First-principles data

With PBEsol, we obtain for Ca-doped BaTiO3 perovskite (7 Ca replacing Ba per 8 f.u.) (one quasi-random cell, stress-free, space group Pm, pseudocubic axes a ≤ b ≤ c) (remark: not checked against measurements; the perovskite cell's tilts and polarity may come from its cation order) a max. cell-angle deviation from 90° of 0.2 deg.